crystal	symmetry	system	observed	theory	remark	result
InGa5N6	No. 146	Si(Ga) defect (site 3 of 3), 1-in-10 replacement	-	MS2	doubtful: it includes the strain energy of another functional's geometry	substitution energy -0.39 eV
(110) chalcopyrite CuAlTe2 surface	-	t_film = 8.6 Å	-	PET-OMat-S (machine-learned potential)	-	surface energy 0.33 J/m²
GaNbO4	No. 26	neutral v(Ga) defect, supercell size: 24 atoms	-	GGA-PBEsol	-	net spin moment of the cell 0.999 μB; largest spin moment on one atom 0.508 μB
ZrSnHf4O12	No. 23	-	-	GGA-PBEsol	-	volume 24.5 Å³ per atom
PbSnO2	No. 99	neutral Sn(Pb) defect, 32-atom cell, μi = μi(pure element)	-	DFT-LDA	doubtful: it includes the strain energy of another functional's geometry	defect formation energy -0.21 eV
Na3VO4	I-42m	(100) surface, 12.5 Å film	-	GGA-PBEsol	-	mean distance to the nearest neighbour 1.912 Å; distance between the film's outermost nuclei 11.72 Å; shortest distance between two atoms 1.697 Å
(010) AlIn5As6 surface	No. 8	t_film = 12.7 Å	-	RPBE	-	calculated smallest direct gap 0.867 eV
WMo3S8	No. 25	neutral v(S) defect (site 1 of 4), supercell size: 24 atoms	-	GFN1-xTB (tight binding)	doubtful: it relaxed to a cell whose proportions differ from the given one's by over 8%	calculated widest gap near the Fermi level 0.526 eV; calculated gap between filled and empty levels 0.526 eV
Al2PSb	R3m	(11-20) surface, 6.2 Å film	-	GGA-PBE	-	ionization potential 5.09 eV
(10-10) wurtzite CdTe surface	No. 186	t_film = 8.1 Å	CdTe (F-43m): ionisation energy = 5.8 eV	PBE0@PBE	-	ionization potential 6.17 eV
NbAs2	C2/m	(100) surface, 12.3 Å film	-	DFT-LDA	doubtful: it includes the strain energy of another functional's geometry	surface energy 1.73 J/m²
(110) Mg2ZnPd surface	No. 225	t_film = 11.4 Å	-	rev-vdW-DF2	-	density of states within about 0.2 eV of the Fermi level 0.396 states/eV per atom
Co2GeSi	P21	(100) surface, 13.6 Å film	-	GGA-PBEsol	-	work function 4.61 eV
(100) CoGa3 surface	No. 136	t_film = 15.7 Å	-	GGA-PBE	-	work function 4.49 eV
hcp Al	-	neutral H(i) defect, 48-atom cell, μi = μi(pure element)	-	r²SCAN	doubtful: it includes the strain energy of another functional's geometry	defect formation energy 0.80 eV
Mg3Cd3SeTe5	No. 156	neutral v(Cd) defect (site 2 of 3), supercell size: 36 atoms	-	PBE+D3	-	net spin moment of the cell 0.001 μB; largest spin moment on one atom 0.000 μB
HfTiO4	No. 18	neutral v(Ti) defect, 24-atom cell, μi = μi(pure element)	-	MACE-MPA-0 (machine-learned potential)	-	defect formation energy 14.80 eV
Hf3ZrO8	No. 121	neutral v(O) defect (next to 1 Hf and 1 Zr), supercell size: 24 atoms	-	HSE06@PBE	-	calculated widest gap near the Fermi level 3.307 eV; calculated gap between filled and empty levels 1.893 eV
wurtzite MgTe	P63mc	(11-20) surface, 9.1 Å film	-	PBE0@PBE	-	ionization potential 6.77 eV
(100) NbTiO4 surface	No. 65	t_film = 9.9 Å	-	GGA-PBE	-	density of states within about 0.2 eV of the Fermi level 0.421 states/eV per atom
Mg3Ag	No. 71	-	-	MACE-MPA-0 (machine-learned potential)	-	volume 20.4 Å³ per atom
Hf2PbSiO8	No. 119	-	-	GGA-PBEsol	-	mean electron mass 0.58 electron masses
(11-20) LiAlS2 surface	No. 160	t_film = 7.6 Å	-	PBE+D4	doubtful: it includes the strain energy of another functional's geometry	surface energy 0.47 J/m²
Hf2Se3S	No. 8	-	-	PET-OMat-S+D3(BJ) (machine-learned potential)	-	lowest optical phonon at the zone centre (negative if imaginary) 57.75 cm⁻¹
InGaAl2N4	No. 156	Zn(Ga) defect, 1-in-4 replacement	-	HSEsol	-	calculated widest gap near the Fermi level 2.091 eV; calculated gap between filled and empty levels 0.000 eV
InGaAlN3	No. 156	neutral N(i) defect, supercell size: 36 atoms	-	GGA-PBE	-	net spin moment of the cell 0.998 μB; largest spin moment on one atom 0.408 μB
(0001) α-Bi surface	-	t_film = 11.6 Å	-	WC	doubtful	density of states within about 0.2 eV of the Fermi level 0.092 states/eV per atom
InGaAsSb	R3m	neutral Ga-on-Sb antisite, 28-atom cell, from the pure elements	-	GGA-PBEsol	-	defect formation energy 1.32 eV
(001) bct In surface	-	t_film = 6.9 Å	In (I4/mmm): mean surface energy = 0.674 J/m² (high temperature, near melting point)	MACE-MPA-0 (machine-learned potential)	doubtful	surface energy 0.36 J/m²
Li3CrO4	Pmn21	neutral Li vacancy (site 2 of 2), 32-atom cell	-	GGA-PBEsol	-	net spin moment of the cell 2.997 μB; largest spin moment on one atom 0.719 μB
WCr2Si6	No. 21	-	-	PET-OMat-S (machine-learned potential)	-	shear modulus (Hill average) 132.7 GPa; Young's modulus (Hill average) 328.9 GPa; Poisson's ratio (Hill average) 0.239; longitudinal speed of sound in a polycrystal 7.598 km/s; transverse speed of sound in a polycrystal 4.447 km/s; elastic Debye temperature 631.8 K
(11-20) Ga4AlN3P2 surface	No. 160	t_film = 6.8 Å	-	DFT-LDA	doubtful: it includes the strain energy of another functional's geometry	surface energy 0.79 J/m²